Computed values

Q: What does r2SCAN meta-GGA give for an O atom (neighbours Ga at 1.91 Å (which has 4 O), Ga at 2.12 Å (4 O), In at 2.15 Å (5 O), In at 2.57 Å (6 O); 2.4 Å from the defect) at an O vacancy (charge 0; the missing O was bonded to 2 In and 2 Ga; nearest metals In at 1.9 Å, Ga at 1.9 Å, Ga at 2.4 Å, In at 2.4 Å and In at 3.6 Å) in amorphous mixed oxide of indium, gallium and zinc in the atomic proportions 2:3:1 (remark: such values missed their lab check; a learned potential made the glass)?
A: The ¹⁷O quadrupolar coupling constant C_Q is 3.63 MHz and the quadrupole asymmetry parameter η is 0.39.